Crystal	Space group	Method	Result
NaIn(IO3)4	P2_1/c, No. 14	r²SCAN+rVV10	Bader volume averaged over Na sites 8.2 Å^3; Bader volume averaged over In sites 11.6 Å^3; Bader volume averaged over I sites 15.9 Å^3; Bader volume averaged over O sites 15.3 Å^3
RbMgNpBr6	P-31c, No. 163	r²SCAN+U	principal component of the electric field gradient at the rubidium site -1.34 ×10²¹ V/m²; quadrupole asymmetry parameter for rubidium 0.21; size of the Rb NMR quadrupolar coupling CQ 4.32 MHz; frequency of the uppermost Rb NQR line 2.18 MHz; principal component of the electric field gradient at the magnesium site -0.13 ×10²¹ V/m²; quadrupole asymmetry parameter for magnesium 0.32
C6H15ClN2S	P-1, No. 2	r²SCAN+rVV10	stiffness matrix element C44 1.5 GPa; stiffness matrix element C55 7.9 GPa; stiffness matrix element C66 6.9 GPa; stiffness matrix element C14 1.0 GPa; stiffness matrix element C15 -0.3 GPa; stiffness matrix element C16 -1.6 GPa
Cs2Ca(TeO3)2	R-3m	r2SCAN	n(Cs 5p) per atom summed over filled states 6.0; occupied Cs 5p band center relative to the valence band maximum -6.69 eV; n(Te 5s) per atom summed over filled states 1.2; occupied Te 5s band center relative to the valence band maximum -7.75 eV; n(Te 5p) per atom summed over filled states 2.0; occupied Te 5p band center relative to the valence band maximum -3.61 eV
TlZnScF6	Imma, No. 74	r2SCAN	VB1–VB2 splitting 0.41 eV
SrRh2Sn2	P4/nmm, No. 129	r2SCAN	ρ × λ (worst axis) 48.3 ×10⁻¹⁶ Ω m²
YMg2SnN	P4/mmm, No. 123	HSE06	calculated electronic band gap Eg with SOC included 0.00 eV
CoIr3	P6_3/mmc, No. 194	r2SCAN	principal component of the electric field gradient at the cobalt site -0.57 ×10²¹ V/m²; quadrupole asymmetry parameter for cobalt 0.00; size of the Co NMR quadrupolar coupling CQ 5.81 MHz; frequency of the uppermost Co NQR line 1.24 MHz